Calculated properties

Compound & Space group & System & Functional & Result \\
\hline
CaO$_{3}$Ta & Pm-3m, no. 221 & - & LAK & density of states within about 0.2 eV of the Fermi energy 0.233 states/eV per atom \\
AgLaPb$_{5}$ & P4/mmm, no. 123 & - & PET-OMAD-S (machine-learned potential) & Hill shear modulus 6.74 GPa; Hill-averaged Young's modulus 19.26 GPa; elastic constant C$_{11}$ 50.42 GPa; elastic constant C$_{12}$ 42.40 GPa; elastic constant C$_{13}$ 41.80 GPa; elastic constant C$_{33}$ 57.39 GPa \\
MoSSe & P3m1 & - & PBE+D3(BJ) & atomic volume 18.5 Å³ per atom \\
chalcopyrite silver indium sulfide & - & (110) plane strained biaxially by -1% & SevenNet-l3i5 (machine-learned potential) & minimum optical phonon frequency ω$_{min}$ at the Γ point (imaginary modes negative) 36.83 1/cm \\